DFT results

When the (100) surface plane of C2 Fe1 Sc1 [No. 129] (6.6 Å film) is calculated with PBEsol+SOC, the DOS within ~0.2 eV of EF is 0.627 states/eV per atom, the largest on-site spin moment is 2.490 μ_B and the max. abs. orbital moment on a single atom is 0.076 μ_B.

We ran GAM on the (110) surface plane of Ag1 Ca1 La1 Y1 [No. 99] (10.2 Å film) and found that its DOS within ~0.2 eV of EF is 1.351 states/eV per atom.

We ran PBEsol on the (100) surface plane of Ca1 Sn2 Zn2 [No. 139] (9.0 Å film) and found that its DOS within ~0.2 eV of EF is 0.401 states/eV per atom.

We ran mBEEF on Mo1 S6 V2 [No. 12] and found that its DOS within ~0.2 eV of EF is 0.359 states/eV per atom.

When the (100) surface of SrCaSi4 [I-4m2] (4.3 Å film) is calculated with LDA, the DOS within ~0.2 eV of EF is 0.632 states/eV per atom.

When the (110) surface plane of Co4 Ni1 [No. 87] (11.6 Å film) is calculated with PBEsol, the DOS within ~0.2 eV of EF is 1.090 states/eV per atom, the spin polarization P close to the Fermi level is -70.95 % and the largest on-site spin moment is 1.916 μ_B.

When the (100) surface plane of Ge1 Ta1 V1 [No. 129] (5.4 Å film) is calculated with PBEsol, the DOS within ~0.2 eV of EF is 0.860 states/eV per atom.

We ran PBEsol on the (110) surface plane of Ca1 Nb1 Rh2 [No. 123] (4.4 Å film) and found that its DOS within ~0.2 eV of EF is 0.809 states/eV per atom.

We ran HSE06 on Mo1 Ta3 W2 [No. 10] and found that its DOS within ~0.2 eV of EF is 0.612 states/eV per atom.

When Nb2 Ni1 [No. 140] is calculated with r2SCAN+rVV10, the DOS within ~0.2 eV of EF is 1.088 states/eV per atom.

When the (10-10) surface of Hf3RhAu2Al3 [P-62m] (17.3 Å film) is calculated with HSE06, the DOS within ~0.2 eV of EF is 0.319 states/eV per atom.

When a sheet of As1 P1 [No. 10] (3 layers) is calculated with PBEsol+D3(BJ), the DOS within ~0.2 eV of EF is 0.190 states/eV per atom.